Ca2PoF2 (I4/mmm) by r2SCAN shifted to the HSE06 gap+SOC -> calculated energy difference ΔE (absorption onset minus band gap) 0.53 eV, direct optical absorption onset E_onset at 10 μm⁻¹ 3.06 eV, linear absorption coefficient (direct transitions, 589 nm) 0.00 per μm, ideal solar cell efficiency η (thickness L = 0.5 μm, direct absorption) 13.3 %